DFT results

Task: estimate the SevenNet-l3i5 (machine-learned potential) result for the (10-10) surface of Mg2MnPd3 (space group P-3m1) (11.4 Å film) (remark: not the ground state).
Answer: surface energy 1.29 J/m2

Q: What does GGA-PBEsol give for a (100) thin film of TiNi₂Al₅ (slab thickness of about 8 Å, indexed in the ordered cell, Al atoms nearest the surface replaced with Si)?
A: The computed band gap is 0.00 eV.